First-principles data

Cu<sub>7</sub>Ga<sub>3</sub>La<sub>2</sub> (P2/m, no. 10); r2SCAN; volume-normalized absorption cross section of a small nanosphere in water (400–700 nm) 22 μm²/μm³; volume-normalized absorption cross section of a small nanosphere in water (700–1350 nm) 4.8 μm²/μm³